1. gas-phase ion-pair formation e⁻ + Ru(allyl)(CO) → Ru(CO)⁺ + allyl⁻ + e⁻: B2GP-PLYP-D3(BJ)//ωB97X-D3(BJ) (remark: not checked against measurements) 0 K thermochemical limit for the reaction 10.23 eV
2. dissociative electron attachment to gas-phase CHClBr yielding CClBr⁻ + H: r²SCAN-D4//ωB97X-D3(BJ) (remark: not checked against measurements) 0 K thermochemical limit for the reaction 1.84 eV
3. gas-phase dissociative ionization e⁻ + SiMe2(iPr) → SiMe2⁺ + iPr + 2 e⁻: CCSD(T)//ωB97X-D3(BJ) (remark: not checked against measurements) 0 K thermochemical limit for the reaction 10.21 eV
4. loss of neutral C<sub>2</sub>H<sub>4</sub> on electron ionization of gas-phase Ag(C<sub>2</sub>H<sub>4</sub>) to leave Ag⁺ and 2 free electrons: PBE0-D3(BJ)//ωB97X-D3(BJ) (remark: not checked against measurements) 0 K thermochemical limit for the reaction 7.73 eV
5. dissociative electron attachment to gas-phase AsH<sub>3</sub> yielding AsH<sub>2</sub>⁻ + H: PBE0-D3(BJ)//ωB97X-D3(BJ) (remark: not checked against measurements) 0 K thermochemical limit for the reaction 1.87 eV
6. the gas-phase dissociative electron attachment e⁻ + SiH2F → SiH2⁻ + F: ωB97M-V//ωB97X-D3(BJ) (remark: not checked against measurements) 0 K thermochemical limit for the reaction 4.28 eV
7. gas-phase dissociative electron attachment e⁻ + Se(tBu)Cl → SeCl + tBu⁻: ωB97M-V//ωB97X-D3(BJ) (remark: not checked against measurements) 0 K thermochemical limit for the reaction 2.64 eV
8. gas-phase dissociative ionization e⁻ + GeMe3(NHMe) → GeMe3 + NHMe⁺ (rearranged) + 2 e⁻: PBE0-D3(BJ)//ωB97X-D3(BJ) (remark: not checked against measurements) 0 K thermochemical limit for the reaction 9.44 eV
9. H⁻ + CH<sub>2</sub>F⁺ ion-pair channel of gas-phase CH<sub>3</sub>F under electron impact: CCSD(T)//ωB97X-D3(BJ) (remark: not checked against measurements) 0 K thermochemical limit for the reaction 12.56 eV
10. gas-phase ion-pair formation e⁻ + GaMe2(vinyl) → GaMe2⁺ + C2H3⁻ + e⁻: PBE0-D3(BJ)//ωB97X-D3(BJ) (remark: not checked against measurements) 0 K thermochemical limit for the reaction 8.88 eV
11. dissociative electron attachment to gas-phase ZrCl(NH<sub>2</sub>) forming NH<sub>2</sub>⁻ and ZrCl: B2GP-PLYP-D3(BJ)//ωB97X-D3(BJ) (remark: not checked against measurements; a ground state's spin is unsure) 0 K thermochemical limit for the reaction 3.89 eV
12. reaction MoH(CO)2(g) + e⁻ → Mo(CO)2⁻(g) + H(g): r²SCAN-D4//ωB97X-D3(BJ) (remark: not checked against measurements) 0 K thermochemical limit for the reaction 1.40 eV
13. the gas-phase dissociative ionization e⁻ + TiCl3(NSi2H6) → TiCl3⁺ + NSi2H6 + 2 e⁻: ωB97M-V//ωB97X-D3(BJ) (remark: not checked against measurements) 0 K thermochemical limit for the reaction 12.73 eV
14. gas-phase dissociative electron attachment e⁻ + SnMe(OMe)2 → Sn(OMe)2⁻ + CH3: r²SCAN-D4//ωB97X-D3(BJ) (remark: not checked against measurements) 0 K thermochemical limit for the reaction -0.02 eV
15. the gas-phase dissociative ionization e⁻ + ScH2(NH2) → ScH2⁺ + NH2 + 2 e⁻: r²SCAN-D4//ωB97X-D3(BJ) (remark: not checked against measurements; a ground state's spin is unsure) 0 K thermochemical limit for the reaction 10.98 eV
16. gas-phase dissociative electron attachment e⁻ + TaCl4(NMe2) → TaCl4 + NMe2⁻: B2GP-PLYP-D3(BJ)//ωB97X-D3(BJ) (remark: not checked against measurements) 0 K thermochemical limit for the reaction 3.00 eV
17. process AsHF(g) + e⁻ → AsH(g) + F⁺(g) + 2e⁻: ωB97M-V//ωB97X-D3(BJ) (remark: not checked against measurements) 0 K thermochemical limit for the reaction 21.67 eV
18. gas-phase dissociative electron attachment e⁻ + ZnCl(dmae) → Zn(dmae)⁻ (rearranged) + Cl, dmae: 2-dimethylaminoethoxo: r²SCAN-D4//ωB97X-D3(BJ) (remark: not checked against measurements) 0 K thermochemical limit for the reaction 3.51 eV
19. F⁻ + SeO<sub>2</sub>⁺ ion-pair channel of gas-phase SeO<sub>2</sub>F under electron impact: ωB97M-V//ωB97X-D3(BJ) (remark: not checked against measurements) 0 K thermochemical limit for the reaction 10.04 eV
20. the gas-phase dissociative ionization e⁻ + GeFBr → GeF⁺ + Br + 2 e⁻: CCSD(T)//ωB97X-D3(BJ) (remark: not checked against measurements) 0 K thermochemical limit for the reaction 11.05 eV
21. gas-phase dissociative ionization e⁻ + AuMe(CO) → AuMe + CO⁺ + 2 e⁻: B2GP-PLYP-D3(BJ)//ωB97X-D3(BJ) (remark: not checked against measurements) 0 K thermochemical limit for the reaction 15.51 eV
22. SiHBrI⁺ + I + 2e⁻ channel in electron ionization of gaseous SiHBrI<sub>2</sub>: r²SCAN-D4//ωB97X-D3(BJ) (remark: not checked against measurements) 0 K thermochemical limit for the reaction 10.50 eV
23. the gas-phase dissociative ionization e⁻ + FeBr(CO)3 → FeBr(CO)2⁺ + CO + 2 e⁻: r²SCAN-D4//ωB97X-D3(BJ) (remark: not checked against measurements; a ground state's spin is unsure) 0 K thermochemical limit for the reaction 9.54 eV
24. the gas-phase ion-pair formation e⁻ + MoH2Cl2 → MoHCl2⁺ + H⁻ + e⁻: PBE0-D3(BJ)//ωB97X-D3(BJ) (remark: not checked against measurements) 0 K thermochemical limit for the reaction 10.59 eV